First-principles data

Q: What does r2SCAN+rVV10 give for Ca$_2$GeTe$_3$ (space group Immm)?
A: The per-atom electron population of the occupied Ge(4s) states is 1.9, the centroid of the occupied Ge 4s PDOS (E$_{VBM}$ = 0) is -6.70 eV, the per-atom electron population of the occupied Ge(4p) states is 2.0, the per-atom electron population of the occupied Te(5s) states is 1.8, the centroid of the occupied Te 5s PDOS (E$_{VBM}$ = 0) is -10.32 eV and the per-atom electron population of the occupied Te(5p) states is 5.0.

Q: What does r2SCAN+rVV10 give for C$_{20}$H$_{24}$N$_6$NiO$_4$ (space group P$\bar{1}$)?
A: The per-atom electron population of the occupied C(2p) states is 2.7, the centroid of the occupied C 2p PDOS (E$_{VBM}$ = 0) is -5.40 eV, the per-atom electron population of the occupied O(2p) states is 4.5 and the centroid of the occupied O 2p PDOS (E$_{VBM}$ = 0) is -4.66 eV.

Task: estimate the r2SCAN meta-GGA result for MgHf$_2$C (space group P6$_3$/mmc).
Answer: per-atom electron population of the occupied Hf(5d) states 3.0, band center ε_5d − E$_F$ of occupied Hf states -2.28 eV, per-atom electron population of the occupied C(2p) states 3.3 and band center ε_2p − E$_F$ of occupied C states -3.55 eV

Q: What does r2SCAN meta-GGA give for ZrPd7Sn2 (space group I4/mmm)?
A: The per-atom electron population of the occupied Zr(4d) states is 2.7, the band center ε_4d − E$_F$ of occupied Zr states is -3.31 eV, the per-atom electron population of the occupied Pd(4d) states is 9.3, the band center ε_4d − E$_F$ of occupied Pd states is -3.22 eV, the per-atom electron population of the occupied Sn(5s) states is 1.4 and the band center ε_5s − E$_F$ of occupied Sn states is -7.83 eV.

Q: What does r2SCAN meta-GGA give for YMoC$_2$ (space group Pnma)?
A: The per-atom electron population of the occupied Y(4d) states is 2.0, the per-atom electron population of the occupied Mo(4d) states is 4.8, the per-atom electron population of the occupied C(2p) states is 3.2 and the band center ε_2p − E$_F$ of occupied C states is -3.38 eV.

Task: estimate the r2SCAN+rVV10 result for In$_2$GaTe$_4$ (space group I$\bar{4}$2m).
Answer: per-atom electron population of the occupied In(5s) states 1.3, band center ε_5s − E$_F$ of occupied In states -6.08 eV, per-atom electron population of the occupied In(5p) states 1.6, per-atom electron population of the occupied Ga(4s) states 1.2, band center ε_4s − E$_F$ of occupied Ga states -8.03 eV and per-atom electron population of the occupied Ga(4p) states 1.9

Q: What does r2SCAN meta-GGA give for Ba$_2$Pt$_5$Ga$_4$ (space group Fmmm)?
A: The per-atom electron population of the occupied Ba(5p) states is 5.9, the band center ε_5p − E$_F$ of occupied Ba states is -13.58 eV, the per-atom electron population of the occupied Pt(5d) states is 9.1, the band center ε_5d − E$_F$ of occupied Pt states is -3.57 eV, the per-atom electron population of the occupied Ga(4s) states is 1.3 and the band center ε_4s − E$_F$ of occupied Ga states is -6.85 eV.

Task: estimate the r2SCAN meta-GGA result for La$_2$PtSi$_2$ (space group C2/m).
Answer: per-atom electron population of the occupied La(5d) states 2.2, band center ε_5d − E$_F$ of occupied La states -2.27 eV, per-atom electron population of the occupied La(4f) states 0.2, band center ε_4f − E$_F$ of occupied La states -1.80 eV, per-atom electron population of the occupied Pt(5d) states 8.8 and band center ε_5d − E$_F$ of occupied Pt states -3.99 eV

Task: estimate the r2SCAN meta-GGA result for NaCmTiO$_4$ (space group P4/nmm).
Answer: number of electrons in occupied 6d states per curium atom 1.2, ε_6d − E$_{VBM}$ (Cm, occupied states) -3.16 eV, number of electrons in occupied 5f states per curium atom 7.1, ε_5f − E$_{VBM}$ (Cm, occupied states) -1.12 eV, per-atom electron population of the occupied Ti(3d) states 2.0 and centroid of the occupied Ti 3d PDOS (E$_{VBM}$ = 0) -4.06 eV

Task: estimate the r2SCAN meta-GGA result for MnIr$_6$Ga$_5$ (space group Immm).
Answer: per-atom electron population of the occupied Ga(4p) states 2.2 and band center ε_4p − E$_F$ of occupied Ga states -5.43 eV

Q: What does r2SCAN meta-GGA give for Sc2MgTiN (space group P4/mmm)?
A: The per-atom electron population of the occupied Sc(3d) states is 1.9, the band center ε_3d − E$_F$ of occupied Sc states is -1.53 eV, the per-atom electron population of the occupied Ti(3d) states is 2.8, the band center ε_3d − E$_F$ of occupied Ti states is -1.41 eV, the per-atom electron population of the occupied N(2p) states is 4.3 and the band center ε_2p − E$_F$ of occupied N states is -4.48 eV.

Q: What does r2SCAN+rVV10 give for Ge$_2$Sb$_2$Te$_5$ (space group Cm)?
A: The per-atom electron population of the occupied Ge(4s) states is 1.8, the band center ε_4s − E$_F$ of occupied Ge states is -7.49 eV, the per-atom electron population of the occupied Ge(4p) states is 2.2, the per-atom electron population of the occupied Sb(5s) states is 1.9, the band center ε_5s − E$_F$ of occupied Sb states is -9.10 eV and the per-atom electron population of the occupied Sb(5p) states is 2.8.

Q: What does r2SCAN meta-GGA give for HfIrCu (space group Cmcm)?
A: The per-atom electron population of the occupied Hf(5d) states is 3.0, the band center ε_5d − E$_F$ of occupied Hf states is -2.84 eV, the per-atom electron population of the occupied Ir(5d) states is 8.1, the band center ε_5d − E$_F$ of occupied Ir states is -3.04 eV, the per-atom electron population of the occupied Cu(3d) states is 9.7 and the band center ε_3d − E$_F$ of occupied Cu states is -3.01 eV.

Task: estimate the r2SCAN meta-GGA result for LaMg$_2$MnN$_4$ (space group Pmn2$_1$).
Answer: per-atom electron population of the occupied N(2p) states 4.4 and centroid of the occupied N 2p PDOS (E$_{VBM}$ = 0) -3.09 eV

Q: What does r2SCAN meta-GGA give for SrRhPtAl$_5$ (space group Imm2)?
A: The per-atom electron population of the occupied Rh(4d) states is 8.6, the band center ε_4d − E$_F$ of occupied Rh states is -3.02 eV, the per-atom electron population of the occupied Pt(5d) states is 9.1, the band center ε_5d − E$_F$ of occupied Pt states is -4.38 eV, the per-atom electron population of the occupied Al(3p) states is 2.2 and the band center ε_3p − E$_F$ of occupied Al states is -3.31 eV.

Q: What does r2SCAN+U give for perovskite KCuF3 (space group I4/mcm)?
A: The per-atom electron population of the occupied K(3p) states is 6.0, the centroid of the occupied K 3p PDOS (E$_{VBM}$ = 0) is -10.80 eV, the per-atom electron population of the occupied Cu(3d) states is 9.1, the centroid of the occupied Cu 3d PDOS (E$_{VBM}$ = 0) is -2.82 eV, the per-atom electron population of the occupied F(2p) states is 5.8 and the centroid of the occupied F 2p PDOS (E$_{VBM}$ = 0) is -2.81 eV.